crystal  space group  functional  ρ [g/cm3]  ΔE vs. competing phases [meV atom⁻¹]  atomisation energy per atom [eV per atom]
CaBi2Se4  Pnma, orthorhombic  DFT (r2SCAN)  6.41  53  3.31